DFT results

* C18H16 in P21/c: r²SCAN+rVV10 average electron effective mass 5.60 m_0
* Ag2 Cl8 Cr1 Tl1 in P2/m: r²SCAN+U+rVV10 average electron effective mass 0.56 m_0